Computed values

a-InGaO (In:Ga = 3:1), O atom (bonded to 3 In and 1 Ga; 2.69 Å from the defect) at interstitial H (charge -1; as a hydroxyl; nearest metals In at 2.5 Å, Ga at 2.7 Å, In at 2.8 Å, In at 2.8 Å and In at 3.1 Å) / HSE06 on r2SCAN geometries (remark: such values missed their lab check; a learned potential made the glass; metals trap two of the electrons, and in HSE06 such forms are almost never as stable as charge +1) / electric quadrupole coupling constant C_Q of the O-17 nucleus: 2.78 MHz